* (101) face of α-cristobalite (SiO2) bearing 4.9 single silanols (≡Si–OH) per square nanometre, reaction O-H* + Al(NMe2)3 → O-Al(NMe2)2* + HNMe2 (first ligand exchange), periodic cell with a 1.63 nm² cross section: RPBE//r2SCAN+rVV10 (remark: not checked against measurements) adsorption energy before reaction (negative if bound) -0.16 eV, reaction energy (from the separated reactants to the separated products) -0.72 eV, reaction energy (from the separated reactants to the separated products, at the best site found) -1.18 eV, reaction energy (from the separated reactants to the adsorbed products, before desorption) -1.72 eV, desorption energy of the gaseous product 1.00 eV